Computed values

We ran PET-MAD-S 1.6 (machine-learned potential) on C2GaV in No. 156 ((0001)-plane biaxial strain: +3.6%) and found that its elastic strain energy is 34.17 meV atom⁻¹ and its ⟨σ_∥⟩ (tension positive) is 12.32 GPa.

We ran PBE on CoMgTe2 in No. 115 (remark: not the ground state) and found that its computed energy gap is 0.00 eV.

When cristobalite-type BAsO4 in I-4 is calculated with HSE06@PBE, the computed minimum vertical band gap is 6.723 eV.

When BaIn4Si3 in No. 123 is calculated with PBE, the formation energy from the elements is 0.02 eV per atom.